Computed values

* CsRbK2ZnSb2 (#160): LDA direction-averaged hole mass m_h (harmonic mean) 1.178 m_0, Voigt–Reuss–Hill shear modulus 3.88 GPa, VRH Young's modulus 10.66 GPa, elastic tensor component C11 21.99 GPa, elastic tensor component C12 8.63 GPa
* BaCaCdP2 (#36): GGA-PBEsol direction-averaged hole mass m_h (harmonic mean) 0.429 m_0, Voigt–Reuss–Hill shear modulus 32.11 GPa, VRH Young's modulus 79.45 GPa, Voigt-Reuss-Hill Poisson ratio ν_VRH 0.237, longitudinal wave speed c_L in a polycrystal 4.517 km/s
* Sn2PtSe5S (#8): r2SCAN+rVV10 direction-averaged hole mass m_h (harmonic mean) 0.419 m_0, highest Γ-point phonon frequency of the simulation cell 294.0 cm⁻¹, mixing energy relative to Sn2PtSe6 and Sn2PtS6 in the P-31m structure 2.753 meV/atom
* Be3MgS2Se2 (R3m): r²SCAN direction-averaged hole mass m_h (harmonic mean) 0.605 m_0
* Cs2InCl5 (#107): GGA-PBEsol (remark: doubtful) direction-averaged hole mass m_h (harmonic mean) 2.731 m_0
* CdAlSiN3 (#4): GGA-PBEsol direction-averaged hole mass m_h (harmonic mean) 1.182 m_0, Voigt–Reuss–Hill shear modulus 100.7 GPa, VRH Young's modulus 257.3 GPa, Voigt-Reuss-Hill Poisson ratio ν_VRH 0.278, longitudinal wave speed c_L in a polycrystal 7.996 km/s
* BiSb3S4Te2 (#6): rVV10 (remark: doubtful) direction-averaged hole mass m_h (harmonic mean) 0.474 m_0
* Be2SSe (#122): mTASK direction-averaged hole mass m_h (harmonic mean) 0.561 m_0
* CdZn3O4 (#166): LMBJ (remark: doubtful) direction-averaged hole mass m_h (harmonic mean) 1.084 m_0
* RbK2I3 (#164): vdW-DF2 direction-averaged hole mass m_h (harmonic mean) 1.069 m_0, Voigt–Reuss–Hill shear modulus 6.24 GPa, VRH Young's modulus 16.02 GPa, elastic tensor component C11 20.22 GPa, elastic tensor component C12 6.64 GPa
* CdZnHg2STe3 (#38): HSE06 direction-averaged hole mass m_h (harmonic mean) 0.142 m_0, mixing energy relative to CdHg3STe3 and CdZn3STe3 in the Amm2 structure 0.852 meV/atom
* ScGaAl2N4 (#111): AM05 direction-averaged hole mass m_h (harmonic mean) 2.848 m_0
* Ca2GeI6 (#166): r2SCAN+D3(BJ) (remark: doubtful) direction-averaged hole mass m_h (harmonic mean) 2.420 m_0
* YSbO2F2 (#115): LDA direction-averaged hole mass m_h (harmonic mean) 1.143 m_0
* B4P2AsSb (#160): r²SCAN direction-averaged hole mass m_h (harmonic mean) 0.288 m_0
* K2MnCl4Br2 (I4/mmm): r²SCAN (remark: doubtful) direction-averaged hole mass m_h (harmonic mean) 1.255 m_0